Simulation summary

When Cu₂NiAl₃ intermetallic (P4/mmm) is calculated with DFT-PBEsol, the volume is 12.5 Å³/atom. When Sc₂NiIn intermetallic (P4/mmm) is calculated with MACE-MPA-0 (machine-learned potential), the volume is 19.2 Å³/atom.